Calculated properties

1. rock-salt AlP: BLYP density of states within about 0.2 eV of the Fermi level 0.391 states/eV per atom, mean Fermi velocity 6.022 10⁵ m/s, energy relative to the zinc blende structure 495.5 meV/atom
2. RuIr (P3m1): r²SCAN density of states within about 0.2 eV of the Fermi level 0.846 states/eV per atom, Drude plasma energy (mean over directions) 8.767 eV, Drude plasma energy (in the basal plane) 9.547 eV, Drude plasma energy (along c) 6.949 eV, resistivity times mean free path, ρλ (mean over directions) 4.772 10⁻¹⁶ Ω m², resistivity times mean free path, ρλ (in the basal plane) 4.003 10⁻¹⁶ Ω m²
3. rhombohedral Cu₃InO₂ (R3̄m), external pressure of 10 GPa: HSE12s+SOC calculated band gap 0.0 eV
4. Zn3Al (Imm2): PET-OMat-S (machine-learned potential) lowest optical phonon at the zone centre (negative if imaginary) 55.53 cm⁻¹
5. orthorhombic AlGa₂PAs₂ (Imm2): MGGAC hole mass (harmonic mean over directions) 0.290 m_e
6. tetragonal Zr₃GeO₈ (I4̄2m), under biaxial strain of +2% in the (110) plane, other dimensions fixed: HSE12s calculated smallest direct gap 6.122 eV
7. cubic InPd₂Cu (Fm3̄m), in the unit cell of HfPd₂In: PBEsol (remark: without LO-TO splitting) highest zone-center phonon frequency 136 cm-1
8. monoclinic InSbS₄ (P2/m), uniaxial strain ε = -0.5% along [010]: optPBE-vdW volume 24 Å³/atom